Calculated properties

1. LaAuSn in F4̄3m, #216: DFT-r2SCAN volume 28.2 Å³ per atom
2. RbMg₂HTe₂ in P4/mmm, #123: r2SCAN+rVV10 volume 26.2 Å³ per atom
3. YC12I in P3: r2SCAN+rVV10 volume 12.3 Å³ per atom
4. Ag₂BaTe₂ in Pnma, #62: DFT-r2SCAN volume 30.4 Å³ per atom
5. EuTaWB6 in Imm2: DFT-r2SCAN volume 10.8 Å³ per atom
6. RbK₃S₂ in Pn3̄m, #224: DFT-r2SCAN volume 35.3 Å³ per atom
7. FeCr₃S₆ in P31m, #157: DFT-r2SCAN volume 18.4 Å³ per atom
8. Sm3O4Br in Cmcm: DFT-PBE volume 19.1 Å³ per atom
9. HgSb2O6 in P-31m: DFT-r2SCAN volume 13.3 Å³ per atom
10. Ho₃TaN₄ in Pm3̄m, #221: DFT-r2SCAN volume 13.1 Å³ per atom
11. U₉B₂N₉ in Cmmm, #65: DFT-r2SCAN volume 13.9 Å³ per atom
12. Ba₂AsBr in R3̄m, #166: DFT-PBE volume 39.5 Å³ per atom